DFT results

Sc₂GaSn₃(001) (I4₁/amd), 22.6-Å-thick slab
functional: r2SCAN meta-GGA
⟨d_NN⟩: 2.959 Å
film thickness (nucleus to nucleus): 20.93 Å
closest atom–atom distance: 2.938 Å

Li₂CaI₄(110) (C2/m), 13.0-Å-thick slab
functional: LAK
remark: doubtful: it includes the strain energy of another functional's geometry
surface formation energy: 0.2 J/m^2

rhombohedral BiAlO₃, vanadium replacing Al, 25% V-doped
functional: B3PW91
total spin moment m_s of the cell: 2 μB
highest spin magnetic moment among all atomic sites: 1.863 μB

HfTiV₂Se₈, neutral Hf on the vanadium site in a sheet, 36-site supercell
functional: BEEF-vdW
remark: doubtful
spin polarisation in the vicinity of the Fermi level: 47.52 %
total spin moment m_s of the cell: 6.031 μB
highest spin magnetic moment among all atomic sites: 1.202 μB

BaRh₂Zn₂ (I4/mmm), neutral Ba vacancy, 25-site supercell
functional: r2SCAN meta-GGA
N(E) within ~0.4 eV of E_F: 0.570 states/eV per atom

Zr3Ti2S10 (C2/m), sheet, 1 layer
functional: MS1
IP: 6.5 eV

Y₂Se₂Te (Immm)
functional: GGA-PBEsol
E_form: -1.7 eV atom⁻¹

RuIn3 (Pnma), (100) surface, 7.3 Å film
functional: r2SCAN meta-GGA
calculated band gap: 0.0 eV

Mg2Pd3Sb, (11-20) film, about 9 Å thick (on the ordered crystal's own axes), with Li for the outermost Mg
functional: vdW-DF2
work function φ: 4.5 eV

TiTaMoAl (P4mm), Hf replacing Ta, 1 out of 8
functional: HSE06 hybrid DFT
remark: doubtful: it includes the strain energy of another functional's geometry
ΔE_sub: 0.1 eV

Ni₆Cu₅Al(001) (Immm), 16.0-Å-thick slab
functional: r2SCAN+rVV10
N(E) within ~0.2 eV of E_F: 0.841 states/eV per atom

GaAlSe₃ (C2/m), free-standing 2D crystal, 1L
functional: HSE06+D3(BJ)
remark: doubtful: it includes the strain energy of another functional's geometry
E_form: -0.7 eV atom⁻¹

TaSn₄Se₁₀ (P3̄m1), Nb replacing Sn (site 2 of 2), 1 out of 12
functional: r2SCAN+D3(BJ)
N(E) within ~0.4 eV of E_F: 0.212 states/eV per atom

In8GaSn6 (R-3), (10-11) surface, 13.6 Å film
functional: PET-OMAD-S (machine-learned potential)
surface formation energy: 0.4 J/m^2

Ga₃NAsSb(010) (Cm), 3.8-Å-thick slab
functional: r2SCAN meta-GGA
IP: 5.5 eV

SrLa₂ (P3̄m1)
functional: OFR2
remark: doubtful: it includes the strain energy of another functional's geometry
E_form: 0.1 eV atom⁻¹

VMo₂B₂ (P4/mbm)
functional: r2SCAN+SOC
N(E) within ~0.2 eV of E_F: 0.458 states/eV per atom

HfSeTe (I4̄m2)
functional: r2SCAN meta-GGA
length of lattice vector a: 7.945 Å
lattice constant c: 11.20 Å

IrCo6Ni (P-6m2), neutral Co vacancy (site 1 of 2), 24-atom cell
functional: PBEsol+DMFT
largest long-lived d-shell local moment in the paramagnetic state: 0.865 μB
largest instantaneous d-shell magnetic moment: 1.660 μB

TiRh₅Ga₄(110) (P4/mmm), 6.2-Å-thick slab
functional: HSE12s
calculated band gap: 0.0 eV

Mn₂CoGe (F4̄3m), Bi replacing Co, 1 out of 8
functional: GGA-PBEsol
remark: doubtful
N(E) within ~0.4 eV of E_F: 0.888 states/eV per atom
spin polarisation in the vicinity of the Fermi level: 40.50 %
total spin moment m_s of the cell: 23.99 μB
highest spin magnetic moment among all atomic sites: 2.776 μB

Li₂Nb₂Se₃S(112̄0) (P3m1), 6.9-Å-thick slab
functional: r2SCAN meta-GGA
⟨d_NN⟩: 2.496 Å
film thickness (nucleus to nucleus): 5.696 Å
closest atom–atom distance: 2.363 Å

AcHO₂ (P2₁/m)
functional: DFT-LDA
mean high-frequency relative permittivity: 3.692
isotropically averaged refractive index n(λ → ∞): 1.921

Ti₄GaC₂As (P6̄m2), Nb replacing Ti (site 2 of 2), 1 out of 16
functional: r2SCAN meta-GGA
ΔE_sub: 0.3 eV